r2SCAN run on RuAsTe(0 0 1) surface (P2₁/c, no. 14), 8.8 Å thick film finished: γ_surf = 1.10 J/m²
PBEsol run on Ba₂Ag₅BiS₆ (C2/m, no. 12), Se-for-S substitution (Se_S) (next to 1 Ag, 3 Ba and 2 Bi), substitution level 1/18 finished: substitution energy = 0.17 eV
rev-vdW-DF2 run on AsSb4P (Cm) finished: calculated electronic band gap = 0.00 eV
r2SCAN run on BaPt₂P₃ (P2₁/c, no. 14) finished: E_f = -1.05 eV atom⁻¹
HSE06 run on K2AuI3Br2 (P-1) (remark: doubtful) finished: direction-averaged hole mass m_h (harmonic mean) = 0.159 m_e
rev-vdW-DF2 run on HfPtPd₂(1 0 0) surface (I4/mmm, no. 139), 7.9 Å thick film finished: electron work function = 4.64 eV
WC run on BaB₂VO₆ (R3̄, no. 148) finished: max. atomic spin moment m_s = 0.962 μ_B
HSE06 run on Ca₂Ir₃AuGe₄ (P4̄m2, no. 115), neutral Ca vacancy (V_Ca), pure-element reservoirs, 40-atom supercell (remark: doubtful: it includes the strain energy of another functional's geometry) finished: formation energy E_f = 3.55 eV
r²SCAN+rVV10 run on Na₂MgAlF₇ weberite, neutral F vacancy (V_F) (next to 2 Mg), pure-element reservoirs, 44-atom supercell finished: formation energy E_f = 7.09 eV
optB86b-vdW run on Hg₄S₂SeTe (Pmm2, no. 25), neutral interstitial S (Sᵢ), pure-element reservoirs, 32-atom supercell (remark: doubtful: it includes the strain energy of another functional's geometry) finished: formation energy E_f = 0.35 eV
r2SCAN run on Ti₄VO₈ (C2/m, no. 12) finished: cell length a = 10.02 Å, b = 5.886 Å, c-axis lattice parameter = 5.732 Å
r2SCAN run on Fe₃Pt₂Ni₅ (P4/mmm, no. 123) finished: C13 = 197.1 GPa, C33 = 238.2 GPa, C44 = 100.8 GPa, max. atomic spin moment m_s = 3.140 μ_B, Hill-averaged Poisson ratio = 0.372, longitudinal wave velocity of the polycrystalline aggregate = 4.944 km/s
AM05 run on Ruddlesden-Popper Sr₃Fe₂O₆(1 0 1) surface, 7.5 Å thick film (remark: not the ground state) finished: electron work function = 3.20 eV
r2SCAN run on tetragonal YC2 (I4/mmm), W substituting for Y, 1 in 16 finished: density of electronic states g(E) within roughly 0.4 eV on either side of the Fermi level = 0.246 states/eV per atom
HSE06 run on CrIr₅(0 1 0) surface (Cmmm, no. 65), 22.7 Å thick film (remark: doubtful) finished: electron work function = 5.42 eV
PBEsol run on KNaMg₂Bi₂ (P4mm, no. 99), neutral K vacancy (V_K), pure-element reservoirs, 24-atom supercell finished: formation energy E_f = 1.75 eV
HSE06 run on CaLa₅S₈ (I4̄, no. 82), neutral Ca on the La site (Ca_La) (site 1 of 2), pure-element reservoirs, 28-atom supercell (remark: doubtful: it includes the strain energy of another functional's geometry) finished: formation energy E_f = -0.08 eV
vdW-DF3-opt1 run on Ti5VAu2 (P-4m2), neutral Au-on-V antisite, 32-atom cell finished: density of electronic states g(E) within roughly 0.4 eV on either side of the Fermi level = 1.032 states/eV per atom
HSE06 run on Mg₂Pd₄AuBi (R3̄m, no. 166) finished: calculated electronic band gap = 0.00 eV
r²SCAN+D4 run on Cd₂Hg₄ZnTe₇ (Cm, no. 8), I-for-Te substitution (I_Te) (site 4 of 7), substitution level 1/21 (remark: doubtful) finished: substitution energy = 0.41 eV
PBEsol run on Ra₂TlTaO₆(1 1 0) surface (Fm3̄m, no. 225), 9.0 Å thick film (remark: doubtful: the cell isn't fully relaxed) finished: VBM depth below vacuum = 5.55 eV
LDA run on InAl₂As₃(1 0 0) surface (Pmn2₁, no. 31), 8.2 Å thick film finished: VBM depth below vacuum = 5.46 eV
r2SCAN run on B1 indium mononitride, Hg-for-In substitution (Hg_In), substitution level 1/16 finished: cell length a = 4.676 Å, avg. dopant–NN distance (6 neighbors) = 2.432 Å, atomic volume change ΔΩ/Ω_0 = 0.878 %
LDA run on VIrAl₂ (Fm3̄m, no. 225) finished: magnetization M = 0.63 μB/atom
PET-MAD-S 1.6 (machine-learned potential) run on Ag₂CdSnS₄ (Pm, no. 6), neutral Ag vacancy (V_Ag) (site 1 of 2), pure-element reservoirs, 32-atom supercell finished: formation energy E_f = 0.87 eV
r²SCAN+rVV10 run on rubidium difluoroiodate(1 0 0) surface (Pca2₁, no. 29), 12.7 Å thick film finished: VBM depth below vacuum = 6.49 eV
LDA run on Ag₂CdP₂S₆ (C2/c, no. 15), isolated sheet, 1-layer slab finished: VBM depth below vacuum = 6.27 eV
r²SCAN+rVV10+SOC run on SrLa₂P(112̄0) surface (R3m, no. 160), 8.1 Å thick film finished: electron work function = 2.69 eV
HISS run on ThOPo (P4/nmm, no. 129), isolated sheet, thickness of 2 layers finished: calculated minimum direct energy gap = 1.545 eV, direction-averaged hole mass m_h (harmonic mean) = 0.240 m_e
r2SCAN run on TaSn₂S₄Se₂, isolated sheet finished: cell length a = 3.607 Å, b = 19.74 Å, thickness d from the bottommost to the topmost atom = 3.151 Å
r²SCAN+rVV10 run on tetragonal iron hemiboride (I4/mcm, no. 140), Sb-for-Fe substitution (Sb_Fe), substitution level 1/16 finished: substitution energy = 3.46 eV
r2SCAN run on Hf₉In₂Al (P4/mmm, no. 123), neutral Al on the In site (Al_In), supercell of 24 atoms finished: density of electronic states g(E) within roughly 0.4 eV on either side of the Fermi level = 0.799 states/eV per atom